## hydroxylated monoclinic HfO2(-111) (2.3 terminal and 2.3 bridging OH per nm²) with 6.1 HF per nm² added, recoil ejection of H2O from the surface, kick along the outward normal to the group H2O as a whole, which has no covalent bonds to the surface and whose O is outermost, 1.31 nm² cell at 0 K, one trajectory after a recoil of 0.8847 eV
r2SCAN molecular dynamics results
remark: may be off, as the trajectory didn't conserve energy well
sum of the sphere-projected local magnetic moments on the H2O at 17.8 fs: 0.00 Bohr magnetons
sum of the sphere-projected local magnetic moments on the H2O at 37.3 fs: 0.00 Bohr magnetons
sum of the sphere-projected local magnetic moments on the H2O at 61.3 fs: 0.00 Bohr magnetons
sum of the sphere-projected local magnetic moments on the H2O at 91.3 fs: 0.00 Bohr magnetons

## hydroxylated monoclinic ZrO2(-111), with 2.3 terminal OH, 2.3 bridging OH and 2.3 H2O per nm², recoil ejection of H2O from the surface, kick along the outward normal to the group H2O as a whole, which has 1 O-Zr bond to the surface and whose O lies 0.23 Å below the highest atom, 1.33 nm² cell at 0 K, one trajectory after a recoil of 1.494 eV
r2SCAN molecular dynamics results
remark: may be off, as the trajectory didn't conserve energy well
sum of the sphere-projected local magnetic moments on the H2O at 13.3 fs: 0.00 Bohr magnetons
sum of the sphere-projected local magnetic moments on the H2O at 29.8 fs: 0.00 Bohr magnetons
sum of the sphere-projected local magnetic moments on the H2O at 49.3 fs: 0.00 Bohr magnetons
sum of the sphere-projected local magnetic moments on the H2O at 71.8 fs: 0.00 Bohr magnetons
sum of the sphere-projected local magnetic moments on the H2O at 98.8 fs: 0.00 Bohr magnetons